{"compound": "SrH2PbO2BrCl", "space_group": "Cm", "method": "r2SCAN", "formation energy [eV per atom]": -1.78}
{"compound": "Mg2NF", "space_group": "R-3m", "method": "r2SCAN", "formation energy [eV per atom]": -1.92}
{"compound": "intermetallic LaPdAg2", "space_group": "R3m", "method": "r²SCAN+D3(BJ)-ATM", "formation energy [eV per atom]": -0.37}
{"compound": "Y4AuZn2Al", "space_group": "R-3m", "method": "PET-OMat-S (machine-learned potential)", "formation energy [eV per atom]": -0.52}
{"compound": "SrAg2InGe", "space_group": "Imm2", "method": "r2SCAN", "formation energy [eV per atom]": -0.36}
{"compound": "LaRuC2", "space_group": "Amm2", "method": "r2SCAN", "formation energy [eV per atom]": -0.31}
{"compound": "AgTlTe (silver thallium telluride)", "space_group": "Cmcm", "method": "vdW-DF3-opt2", "remark": "doubtful: it includes the strain energy of another functional's geometry", "formation energy [eV per atom]": -0.16, "measured": "AgTlTe (Pnma): formation enthalpy = -63.6 kJ/mol (298 K, EMF)"}
{"compound": "LaAg2Pt3", "space_group": "Cmmm", "method": "r2SCAN", "formation energy [eV per atom]": -0.59}
{"compound": "Fr2BaSrF6 (francium barium strontium fluoride)", "space_group": "Fm-3m", "method": "r2SCAN", "formation energy [eV per atom]": -3.60}
{"compound": "SrIrAs (strontium iridium arsenide)", "space_group": "P6_3/mmc", "method": "HSE06", "formation energy [eV per atom]": -0.74}
{"compound": "Ga2B2P3Sb", "space_group": "R3m", "method": "HSE06", "remark": "doubtful: it includes the strain energy of another functional's geometry", "formation energy [eV per atom]": -0.15}
{"compound": "intermetallic Y4Ru3In", "space_group": "P4/mmm", "method": "LDA", "formation energy [eV per atom]": -0.34}
{"compound": "HgZn4S3Te2", "space_group": "Imm2", "method": "PET-OMat-S+D3(BJ) (machine-learned potential)", "formation energy [eV per atom]": -0.52}
{"compound": "SnGe4Si", "space_group": "P3m1", "method": "PBEsol", "formation energy [eV per atom]": 0.06}
{"compound": "Sn2Ge3Se2Te3", "space_group": "Cm", "method": "PBEsol", "formation energy [eV per atom]": -0.20}
{"compound": "RhAg5", "space_group": "P4/mmm", "method": "AM05", "remark": "doubtful: it includes the strain energy of another functional's geometry", "formation energy [eV per atom]": 0.13}
{"compound": "intermetallic CaAg3Au2", "space_group": "Imm2", "method": "PBEsol", "formation energy [eV per atom]": -0.30}
{"compound": "NbMoSi4C6", "space_group": "Pmm2", "method": "PBEsol", "formation energy [eV per atom]": 0.04}
{"compound": "LiBaBO3", "space_group": "C2/m", "method": "LDA", "remark": "doubtful: it includes the strain energy of another functional's geometry", "formation energy [eV per atom]": -2.81}
{"compound": "LiRuCl6 (lithium ruthenium chloride)", "space_group": "R-3", "method": "PBEsol", "remark": "not the ground state", "formation energy [eV per atom]": -0.80}
{"compound": "Zn7S4Se3", "space_group": "R3m", "method": "r²SCAN+D4", "formation energy [eV per atom]": -0.94}
{"compound": "intermetallic ZrAgCd2", "space_group": "P4/mmm", "method": "MACE-MPA-0 (machine-learned potential)", "formation energy [eV per atom]": -0.03}
{"compound": "La2O2ClBr", "space_group": "P4mm", "method": "MACE-MPA-0 (machine-learned potential)", "formation energy [eV per atom]": -3.25}
{"compound": "In3Al4P7", "space_group": "R3m", "method": "r2SCAN", "formation energy [eV per atom]": -0.56}